{"formula": "ScPdPt", "sg": "P63/mmc, No. 194", "xc": "r2SCAN", "spectral reflectance R(λ) at 450 nm [%]": 46, "spectral reflectance R(λ) at 550 nm [%]": 44, "spectral reflectance R(λ) at 633 nm [%]": 47, "spectral reflectance R(λ) at 650 nm [%]": 48}
{"formula": "BaCaPtSi3", "sg": "Fmmm", "xc": "r2SCAN", "spectral reflectance R(λ) at 450 nm [%]": 37, "spectral reflectance R(λ) at 550 nm [%]": 37, "spectral reflectance R(λ) at 633 nm [%]": 38, "spectral reflectance R(λ) at 650 nm [%]": 39}
{"formula": "Ta3GeB", "sg": "Cmcm, No. 63", "xc": "r2SCAN", "spectral reflectance R(λ) at 450 nm [%]": 46, "spectral reflectance R(λ) at 550 nm [%]": 50, "spectral reflectance R(λ) at 633 nm [%]": 53, "spectral reflectance R(λ) at 650 nm [%]": 54}
{"formula": "VCr2Ni9", "sg": "P4/mmm", "xc": "r2SCAN", "spectral reflectance R(λ) at 450 nm [%]": 69, "spectral reflectance R(λ) at 550 nm [%]": 66, "spectral reflectance R(λ) at 633 nm [%]": 67, "spectral reflectance R(λ) at 650 nm [%]": 66}
{"formula": "La2PtSi3", "sg": "Fmmm, No. 69", "xc": "r2SCAN", "spectral reflectance R(λ) at 450 nm [%]": 44, "spectral reflectance R(λ) at 550 nm [%]": 45, "spectral reflectance R(λ) at 633 nm [%]": 47, "spectral reflectance R(λ) at 650 nm [%]": 48}
{"formula": "ThGaAl", "sg": "P-6m2, No. 187", "xc": "r2SCAN", "spectral reflectance R(λ) at 450 nm [%]": 54, "spectral reflectance R(λ) at 550 nm [%]": 54, "spectral reflectance R(λ) at 633 nm [%]": 60, "spectral reflectance R(λ) at 650 nm [%]": 60}
{"formula": "HfVPd6", "sg": "P4/mmm, No. 123", "xc": "r2SCAN", "spectral reflectance R(λ) at 450 nm [%]": 65, "spectral reflectance R(λ) at 550 nm [%]": 61, "spectral reflectance R(λ) at 633 nm [%]": 60, "spectral reflectance R(λ) at 650 nm [%]": 59}
{"formula": "Ba5Au6", "sg": "Cmmm", "xc": "r2SCAN", "spectral reflectance R(λ) at 450 nm [%]": 37, "spectral reflectance R(λ) at 550 nm [%]": 38, "spectral reflectance R(λ) at 633 nm [%]": 50, "spectral reflectance R(λ) at 650 nm [%]": 53}
{"formula": "ZrTi2Pd8", "sg": "C2/m", "xc": "r2SCAN", "spectral reflectance R(λ) at 450 nm [%]": 53, "spectral reflectance R(λ) at 550 nm [%]": 53, "spectral reflectance R(λ) at 633 nm [%]": 53, "spectral reflectance R(λ) at 650 nm [%]": 53}
{"formula": "La2Pd4AuAl3", "sg": "P-4m2", "xc": "r2SCAN", "spectral reflectance R(λ) at 450 nm [%]": 50, "spectral reflectance R(λ) at 550 nm [%]": 55, "spectral reflectance R(λ) at 633 nm [%]": 60, "spectral reflectance R(λ) at 650 nm [%]": 61}
{"formula": "LaMgIn2", "sg": "Cmcm, No. 63", "xc": "r2SCAN", "spectral reflectance R(λ) at 450 nm [%]": 60, "spectral reflectance R(λ) at 550 nm [%]": 57, "spectral reflectance R(λ) at 633 nm [%]": 57, "spectral reflectance R(λ) at 650 nm [%]": 57}
{"formula": "Sc4RhCu2In", "sg": "R-3m, No. 166", "xc": "r2SCAN", "spectral reflectance R(λ) at 450 nm [%]": 39, "spectral reflectance R(λ) at 550 nm [%]": 43, "spectral reflectance R(λ) at 633 nm [%]": 45, "spectral reflectance R(λ) at 650 nm [%]": 45}
{"formula": "TaWMoMn", "sg": "F-43m, No. 216", "xc": "r2SCAN", "spectral reflectance R(λ) at 450 nm [%]": 61, "spectral reflectance R(λ) at 550 nm [%]": 60, "spectral reflectance R(λ) at 633 nm [%]": 65, "spectral reflectance R(λ) at 650 nm [%]": 65}
{"formula": "TaPd5Al", "sg": "P4/mmm, No. 123", "xc": "r2SCAN", "spectral reflectance R(λ) at 450 nm [%]": 65, "spectral reflectance R(λ) at 550 nm [%]": 61, "spectral reflectance R(λ) at 633 nm [%]": 56, "spectral reflectance R(λ) at 650 nm [%]": 55}
{"formula": "RuTaO4", "sg": "I41md, No. 109", "xc": "r2SCAN", "spectral reflectance R(λ) at 450 nm [%]": 31, "spectral reflectance R(λ) at 550 nm [%]": 28, "spectral reflectance R(λ) at 633 nm [%]": 23, "spectral reflectance R(λ) at 650 nm [%]": 22}
{"formula": "NbPd14In", "sg": "P4/mmm, No. 123", "xc": "r2SCAN", "spectral reflectance R(λ) at 450 nm [%]": 63, "spectral reflectance R(λ) at 550 nm [%]": 68, "spectral reflectance R(λ) at 633 nm [%]": 69, "spectral reflectance R(λ) at 650 nm [%]": 70}
{"formula": "Ca6Ga2N", "sg": "Fm-3m", "xc": "r2SCAN", "spectral reflectance R(λ) at 450 nm [%]": 37, "spectral reflectance R(λ) at 550 nm [%]": 46, "spectral reflectance R(λ) at 633 nm [%]": 45, "spectral reflectance R(λ) at 650 nm [%]": 45}
{"formula": "MnRuIrSn", "sg": "F-43m, No. 216", "xc": "r2SCAN", "spectral reflectance R(λ) at 450 nm [%]": 47, "spectral reflectance R(λ) at 550 nm [%]": 45, "spectral reflectance R(λ) at 633 nm [%]": 46, "spectral reflectance R(λ) at 650 nm [%]": 48}
{"formula": "ordered La2Sn0.5Si0.5Te", "sg": "P2/m, No. 10", "xc": "r2SCAN+rVV10", "spectral reflectance R(λ) at 450 nm [%]": 36, "spectral reflectance R(λ) at 550 nm [%]": 35, "spectral reflectance R(λ) at 633 nm [%]": 33, "spectral reflectance R(λ) at 650 nm [%]": 33}
{"formula": "Ta6AlSi", "sg": "Pm-3, No. 200", "xc": "r2SCAN", "spectral reflectance R(λ) at 450 nm [%]": 56, "spectral reflectance R(λ) at 550 nm [%]": 56, "spectral reflectance R(λ) at 633 nm [%]": 56, "spectral reflectance R(λ) at 650 nm [%]": 57}
{"formula": "Zr3CoRu2", "sg": "P4/mmm, No. 123", "xc": "r2SCAN", "spectral reflectance R(λ) at 450 nm [%]": 49, "spectral reflectance R(λ) at 550 nm [%]": 50, "spectral reflectance R(λ) at 633 nm [%]": 50, "spectral reflectance R(λ) at 650 nm [%]": 51}
{"formula": "Sc4PdAg2Al", "sg": "R-3m", "xc": "r2SCAN", "spectral reflectance R(λ) at 450 nm [%]": 44, "spectral reflectance R(λ) at 550 nm [%]": 45, "spectral reflectance R(λ) at 633 nm [%]": 47, "spectral reflectance R(λ) at 650 nm [%]": 47}
{"formula": "filled skutterudite YbFe4P12", "xc": "r2SCAN", "spectral reflectance R(λ) at 450 nm [%]": 47, "spectral reflectance R(λ) at 550 nm [%]": 46, "spectral reflectance R(λ) at 633 nm [%]": 43, "spectral reflectance R(λ) at 650 nm [%]": 43}
{"formula": "Ir3Ga", "sg": "I4/mmm, No. 139", "xc": "r2SCAN", "spectral reflectance R(λ) at 450 nm [%]": 59, "spectral reflectance R(λ) at 550 nm [%]": 63, "spectral reflectance R(λ) at 633 nm [%]": 62, "spectral reflectance R(λ) at 650 nm [%]": 62}
{"formula": "Sr3Rh4Si4", "sg": "I-43m, No. 217", "xc": "r2SCAN", "spectral reflectance R(λ) at 450 nm [%]": 41, "spectral reflectance R(λ) at 550 nm [%]": 39, "spectral reflectance R(λ) at 633 nm [%]": 47, "spectral reflectance R(λ) at 650 nm [%]": 46}
{"formula": "W5Mn", "sg": "Cmmm, No. 65", "xc": "r2SCAN", "spectral reflectance R(λ) at 450 nm [%]": 53, "spectral reflectance R(λ) at 550 nm [%]": 57, "spectral reflectance R(λ) at 633 nm [%]": 61, "spectral reflectance R(λ) at 650 nm [%]": 62}
{"formula": "LaPd8Au4", "sg": "I4/mmm, No. 139", "xc": "r2SCAN", "spectral reflectance R(λ) at 450 nm [%]": 51, "spectral reflectance R(λ) at 550 nm [%]": 55, "spectral reflectance R(λ) at 633 nm [%]": 56, "spectral reflectance R(λ) at 650 nm [%]": 56}
{"formula": "Mg3WIr4", "sg": "P4/mmm", "xc": "r2SCAN", "spectral reflectance R(λ) at 450 nm [%]": 55, "spectral reflectance R(λ) at 550 nm [%]": 52, "spectral reflectance R(λ) at 633 nm [%]": 51, "spectral reflectance R(λ) at 650 nm [%]": 51}
{"formula": "LaYGaSi", "sg": "Amm2, No. 38", "xc": "r2SCAN", "spectral reflectance R(λ) at 450 nm [%]": 48, "spectral reflectance R(λ) at 550 nm [%]": 45, "spectral reflectance R(λ) at 633 nm [%]": 47, "spectral reflectance R(λ) at 650 nm [%]": 47}
{"formula": "Zr2Ir4Zn3", "sg": "C2/m, No. 12", "xc": "r2SCAN", "spectral reflectance R(λ) at 450 nm [%]": 50, "spectral reflectance R(λ) at 550 nm [%]": 53, "spectral reflectance R(λ) at 633 nm [%]": 54, "spectral reflectance R(λ) at 650 nm [%]": 54}
{"formula": "ScMgPd", "sg": "I4mm, No. 107", "xc": "r2SCAN", "spectral reflectance R(λ) at 450 nm [%]": 46, "spectral reflectance R(λ) at 550 nm [%]": 48, "spectral reflectance R(λ) at 633 nm [%]": 55, "spectral reflectance R(λ) at 650 nm [%]": 55}
{"formula": "ordered Ta0.5Nb0.5Al", "sg": "P4/mmm, No. 123", "xc": "r2SCAN", "spectral reflectance R(λ) at 450 nm [%]": 47, "spectral reflectance R(λ) at 550 nm [%]": 58, "spectral reflectance R(λ) at 633 nm [%]": 60, "spectral reflectance R(λ) at 650 nm [%]": 61}